DFT results

crystal	space group	case	functional	remark	electron band mass [m₀]
CdMgO4Zn2	R3m, rhombohedral	biaxial ε∥ = +1%, (11-20) plane	SCAN	-	0.20
Ge2O6SrZn	R-3, rhombohedral	-	r²SCAN+D3(BJ)-ATM	-	0.38
3C-AlN	-	-	LDA	-	0.37
C4H7I2NTe2	Cc, monoclinic	+3.6% uniaxial deformation along [001], cell otherwise fixed	r²SCAN	doubtful	2.95